Simulation summary

compound; case; functional; remark; Ga 1s BE shift (initial state only) vs. mean Ga BE of the defect-free film [eV]; initial-state Ga 1s core-level shift (CLS) from the same atom's binding energy in the pristine structure [eV]
Ga₂O₃ in the amorphous phase; "Ga atom (neighbours O at 1.87, 1.88, 2.00 and 2.08 Å; H at 1.77 Å; nearest metal Ga at 2.87 Å; 1.77 Å from the defect) at an O vacancy holding two H (charge +2; as one H on metal and a hydroxyl; the missing O was bonded to 3 Ga; nearest metals Ga at 1.8 Å, Ga at 1.8 Å, Ga at 2.3 Å, Ga at 2.9 Å and Ga at 3.3 Å)"; DFT-r2SCAN; "not checked against measurements; a learned potential made the glass; without the cell's charged background, about 0.2 eV higher per unit of positive charge; with the core hole its sign may differ"; 0.84; 0.84
amorphous multicomponent oxide with In, Ga and Zn cations in a mole ratio of 1:4:1; "Ga atom (with a share of the trapped electrons; neighbours O at 1.92, 2.01, 2.04 and 2.11 Å; nearest metal Zn at 2.73 Å; 1.56 Å from the defect) at an O vacancy (charge 0; the missing O was bonded to 2 Ga and 1 Zn; nearest metals Ga at 1.6 Å, Zn at 1.7 Å, Ga at 2.2 Å, Ga at 2.6 Å and In at 3.3 Å)"; DFT-r2SCAN; "not checked against measurements; a learned potential made the glass; with the core hole its sign may differ"; -0.06; 0.16